{"compound": "amorphous InGaZnO4 of low density (5.53 g/cm³)", "system": "O atom (bonded to 1 In and 2 Ga; 2.82 Å from the defect) at interstitial H (charge +1; as a hydroxyl; nearest metals Ga at 2.3 Å, Zn at 2.6 Å, Zn at 2.7 Å, Ga at 2.9 Å and In at 3.1 Å)", "method": "LAK on r2SCAN geometries", "remark": "such values missed their lab check; a learned potential made the glass", "quadrupole coupling C_Q of ¹⁷O [MHz]": 3.39}